r2SCAN-L run on Cr-W-Mo-Pt compound CrWMo2Pt8 (I4/mmm) finished: density of states N(E) averaged over approximately E_F ± 0.4 eV = 0.776 states/eV per atom, spin polarization near the Fermi level = 4.05 %, maximum local spin moment = 1.941 μ_B
DFT-LDA run on W-Mo-Pt compound W2MoPt (P4/mmm) finished: density of states N(E) averaged over approximately E_F ± 0.2 eV = 0.778 states/eV per atom
WC run on half-Heusler TiRhBi finished: hole effective mass m_h* harmonically averaged over directions = 0.607 m0
hybrid DFT (HSE06) run on ordered Ga0.5Al0.5As0.5Sb0.5 (P3m1) finished: electron effective mass = 0.08 m0
hybrid DFT (HSE06) run on FrRbAg2Te2 (francium rubidium silver telluride) (C2/m) finished: computed band-gap energy = 1.20 eV
DFT (r2SCAN) run on SrLaRu2Ge2 (strontium lanthanum ruthenium germanide) (P4mm) finished: density of states N(E) averaged over approximately E_F ± 0.2 eV = 0.679 states/eV per atom, Drude plasma energy ħω_p averaged over directions = 2.551 eV, Drude plasma frequency for light polarized in the basal plane = 2.454 eV, free-carrier plasma energy in the c direction = 2.735 eV, mean ρ_0 × λ over crystal directions = 22.41 10⁻¹⁶ Ω m², ρλ perpendicular to the c-axis = 24.03 10⁻¹⁶ Ω m²
hybrid DFT (HSE06) run on ScIrSi3 (scandium iridium silicide) (I4mm), same cell size and shape as YIrSi3 (remark: without LO-TO splitting) finished: ω_max(Γ) = 435 cm-1
DFT (PBEsol) run on Sr2V2O7 (strontium pyrovanadate) (C2/m) finished: bulk modulus = 64 GPa
DFT (PBEsol) run on K2S (potassium sulfide) (P4_2/mnm) (remark: without LO-TO splitting) finished: ω_max(Γ) = 194 cm-1
LDA (VWN) run on Ta2Mo3 (R-3m), on the lattice of V2Mo3 finished: density of states N(E) averaged over approximately E_F ± 0.2 eV = 0.497 states/eV per atom
hybrid DFT (HSE06) run on SrC2 (C2/m) finished: computed band-gap energy = 3.65 eV
DFT (r2SCAN) run on Ba2MgS2I2 (I4/mmm) finished: hole effective mass m_h* harmonically averaged over directions = 0.876 m0
mBEEF run on La4S2TeSeH4 (C2/m), +2.4% biaxial strain in the (001) plane, other dimensions held finished: computed band-gap energy = 2.52 eV
DFT (PBEsol) run on Y2Pt2In (Immm) finished: bulk resistivity at room temperature = 30.9 μΩ cm
r2SCAN+rVV10 run on TiNbMoSi (titanium niobium molybdenum silicide) (P4mm), same cell size and shape as TiNbMoGa finished: density of states N(E) averaged over approximately E_F ± 0.2 eV = 0.691 states/eV per atom, Fermi velocity averaged over the Fermi surface = 3.304 10⁵ m/s
hybrid DFT (HSE06) run on Mo-Ni-Ga compound MoNi2Ga (P4/mmm) finished: lowest ω_opt(Γ) (< 0 if imaginary) = 139.5 cm-1